compound, symmetry, method, E_f [eV per atom]
hexagonal Mg₂Ag, "P6̄2m, no. 189", DFT (PBE), -0.17